First-principles data

At the HSE03 level, Pd3Ni in I4/mmm shows a theoretical band gap of 0.00 eV.
At the HSE06 hybrid DFT level, PbSn3Nb2 in #43 shows a theoretical band gap of 0.00 eV.
According to HSE06 hybrid DFT, CaMgAgGa in F-43m has a theoretical band gap of 0.00 eV.
At the HSE06 hybrid DFT level, the Ga2ZnBa8 (010) surface in #12 (8.6 Å film) shows a theoretical band gap of 0.00 eV.
According to HSE06 hybrid DFT, Au4Pd2Ca in #139 has a theoretical band gap of 0.00 eV.
At the DFT (PBEsol) level, the GaAgTe2 (11-20) surface in #160 (6.7 Å film) shows a theoretical band gap of 0.30 eV. Experiment gives bulk GaAgTe2 (chalcopyrite, I-42d) a band gap of 1.32 eV (direct).
According to HISS, the (110) surface of Fe3Al2B2 in Cmmm (11.4 Å film) has a theoretical band gap of 0.00 eV.
According to PBE0, GaAl3TeSe3 in #8 has a theoretical band gap of 2.29 eV.
At the r2SCAN+D3(BJ)-ATM level, the (001) surface of FrCdI3 in C2/m (6.1 Å film) shows a theoretical band gap of 3.74 eV.
According to HSE06 hybrid DFT, NiCo2Ru2Si10 in #12 has a theoretical band gap of 0.00 eV.
At the SCAN+rVV10 level, SrTaNiAs2 in F222 shows a theoretical band gap of 0.00 eV.
At the r2SCAN+D3(BJ) level, a free-standing 2D crystal of Pt4HfS4Se6 in #12 (1 layer) shows a theoretical band gap of 1.35 eV.